We ran DFT-PBEsol on Sb substituting for Cu at the Σ9 (221)[1-10] symmetric tilt grain boundary in fcc Cu (one Sb atom per 0.39 nm² of boundary, pulled along its normal at 0 K with the lateral lattice held, 80-site bicrystal 5.1 Å across at its narrowest with boundaries 12 Å apart, strain counted from the clean bicrystal's length, tension positive) and found that its normal stress (at 16.5% strain) is 14.7 GPa, its normal stress (at 17.25% strain) is 13.8 GPa, its normal stress (at 18% strain) is 12.8 GPa and its normal stress (at 21% strain) is 14.3 GPa.
When Bi replacing Al at the Σ7 (321)[-111] symmetrical tilt grain boundary in face-centred cubic Al (one Bi atom per 0.30 nm² of boundary, pulled along its normal at 0 K with the lateral lattice held, 52-site bicrystal 4.9 Å across at its narrowest with boundaries 14 Å apart, strain counted from the clean bicrystal's length, tension positive) is calculated with DFT-r2SCAN (remark: a rearranged structure's, as it has already given way in part), the normal stress (at 24% strain) is 4.8 GPa.